DFT results

HSE06 on r2SCAN geometries gives BAs (F-43m) with Ge on 1.56% of the B sites (5.7×10²⁰ cm⁻³) (periodic array of neutral dopants, at the undoped r2SCAN lattice, no spin-orbit coupling) (remark: not checked against measurements) a Fermi level position with respect to the conduction band edge (E_F − E_c) of 0.172 eV. r2SCAN+rVV10 gives the reaction AlMe2(OiPr) → AlMe(OiPr)* + Me* (dissociative adsorption) on bare monoclinic-phase HfO2(-111) (1.31 nm² supercell) a position of the slab's highest filled level on the vacuum scale prior to the reaction step of -6.86 eV, a position of the initial slab's lowest empty electronic state relative to E_vac of -2.34 eV and a change in the slab's outward dipole per supercell on going from the initial surface to the saddle point of 0.15 e Å. r2SCAN ΔSCF on r2SCAN+rVV10 geometries predicts that a surface Al atom (bonded to 3 N and F; 1.8 Å below the adsorbate-free surface's top heavy atom) beside intact adsorbed H2O on AlN(0001), with three F for every four top Al atoms (coverage 1.00 per nm²) (remark: its lab check passed, but had no case like this; the slab has an unscreened polarization field; the slab's own field lowers the top's lines by roughly 0.55 eV against the substrate's; its calibration, in a metal, may not carry over; a bond of the surface opens) has an Al 2p3/2 binding energy (referenced to the vacuum level of the adsorbate-free surface, calibrated to one measured line) of 81.04 eV. r2SCAN ΔSCF on r2SCAN+rVV10 geometries predicts that an O atom (in CO; bonded to C) of reacted Mo(CO)6 (split into C5MoO5 (on O) and CO (on W)) on W(110), with half a layer of O in threefold hollows (2×1) (coverage 0.88 per nm²) (remark: its lab check passed, but had no case like this; other products may be lower) has an O 1s BE (vs. E_F, one-point calibration to experiment) of 531.17 eV. rev-vdW-DF2 gives an adlayer of CH3CH(CH2)CH3 on Al/Cu-terminated θ-CuAl2(101) (surface cell area 1.41 nm²) (remark: the surface itself rearranges; at best metastable in rev-vdW-DF2; may be far too high, as forms that rebuild the surface were set aside) a WF at 6.4 per nm² of 3.77 eV and a mean Bader charge per adsorbate at 6.4 per nm² of -0.69 e. DD-PBE0 on HSE06 geometries gives a N–N defect pair (N_O–N_O) in sinoite (disilicon dinitride oxide) (charge +1, spin 1/2, about Cs symmetry, nucleus: Si with 4 N at 1.69 to 1.84 Å, 2.7 Å from the atom with the most spin, mean of 2 alike) (remark: the isotropic part lacks core polarization) an A_iso(²⁹Si) of 13.5 MHz and an A_dip(²⁹Si) (A∥ = A_iso + 2A_dip) of -0.84 MHz. B3LYP-D4/C-PCM with no outer waters gives the [VO(C6H4O2)(H2O)3] species in an aqueous medium (distorted octahedral, doublet, ligand bound by 2 phenolic O; ligand, in any protonation state: catecholate) an O-H bond distance (most positive H) of 0.972 Å, a zero-point energy (ZPE) of 431.7 kJ/mol and a CN_V of 6. PBEsol with a finer k-mesh on r2SCAN+rVV10 geometries predicts that a polar Pca2_1 HfO2(001) slab between the (110) faces of two tungsten electrodes shorted together (8 cation planes thick, bcc W strained to fit the film, abrupt single-domain model, polarization counted from cubic fluorite, with 1 O added for each outermost cation at its top interface, polarized toward the top interface) (remark: not checked against measurements; includes any change in the interface's reconstruction) has an uncorrected oxygen incorporation energy at the stoichiometric interface with respect to O2 at 0 K of -3.85 eV per O added. rev-vdW-DF2 + harmonic transition-state theory predicts that inward transport of atomic hydrogen at the Al3Ti (110) facet terminated by aluminum (deeper penetration, 0–2.15 Å → 2.15–5 Å, of the weakest-bound H from a 10.0 nm⁻² layer (7 per cell), most stable site to most stable site, other adatoms kept on the surface, no tunneling correction) (remark: not checked against measurements) has a log₁₀(k/s⁻¹) at 200 °C of 2.7, a log₁₀(k/s⁻¹) at 300 °C of 4.6 and a log₁₀(k/s⁻¹) at 400 °C of 5.8. r2SCAN on PBEsol geometries gives randomly placed Cu atoms on Zr sites in ZrN in Fm-3m (2.9 per 100 lattice sites, or 6% of the Zr sites) a DOS at E_F of 0.30 states/(eV atom). HSE06 on r2SCAN geometries gives an O atom (bonded to 2 In and 2 Zn; 3.95 Å from the defect) at an O vacancy holding one H (charge -1; as H on metal; the missing O was bonded to 2 In and 2 Zn; nearest metals Zn at 1.7 Å, Zn at 2.0 Å, In at 2.1 Å, In at 2.1 Å and In at 3.1 Å) in a-In–Ga–Zn–O with cation ratio In:Ga:Zn = 1:1:2 (remark: such values missed their lab check; a learned potential made the glass; it may ionize in a larger cell; metals trap two of the electrons, and in HSE06 such forms are almost never as stable as charge +1; the sign means little, as η is near 1) a ¹⁷O NMR quadrupolar coupling parameter C_Q of 2.63 MHz. ωB97X-D3(BJ) predicts that the product complex for the gas-phase protonolysis reaction PtF6 + HBr → PtBrF5 + HF (triplet state) has a F-H MBO (additional reactant–reactant bond) of 0.13, a Σq_Hirshfeld (atoms of reactant 1) of -0.41 e and a net spin population on the first reactant fragment of 1.17. r2SCAN+rVV10//rev-vdW-DF2 gives the CH2OH* → CHOH* + H* step on the (001) face of Al/Cu-terminated η2-CuAl, indexed with b < c < a (remark: not checked against measurements) a reaction energy with each species adsorbed separately of 1.04 eV. ωB97X-D3(BJ) gives the transition state of the gas-phase ligand exchange Mo(CH2CHCH2)Cp(CO)2 + BCl3 → MoCpCl(CO)2 + BCl2CH2CHCH2 (step 1 of the 2-step singlet mechanism) a magnitude of the imaginary vibrational frequency of 193 cm^-1 and a Σq_Hirshfeld (atoms of reactant 1) of 0.50 e. DFT-r2SCAN predicts that I trapped at a vacancy of Si in TiSi2 in Fddd (remark: not checked against measurements; the small cell strains the interstitial, raising its energy) has a base-10 logarithm of the number of vacancies per host atom needed to bind half of the iodine atoms at 100 °C of -63.0, a base-10 logarithm of the number of vacancies per host atom needed to bind half of the iodine atoms at 400 °C of -35.0 and a base-10 logarithm of the number of vacancies per host atom needed to bind half of the iodine atoms at 800 °C of -22.0. DFT-r2SCAN gives an In atom (bonded to 6 O; 3.92 Å from the defect) at an O vacancy holding one H (charge +1; as H on metal; the missing O was bonded to 4 Zn; nearest metals Zn at 1.9 Å, Zn at 1.9 Å, Zn at 1.9 Å, Zn at 2.2 Å and Ga at 3.4 Å) in a-In–Ga–Zn–O with cation ratio In:Ga:Zn = 5:1:6 (remark: such values missed their lab check, which had only other elements; a learned potential made the glass; the sign means little, as η is near 1) a ¹¹⁵In quadrupolar coupling constant C_Q of -139 MHz and a η_Q of 0.97.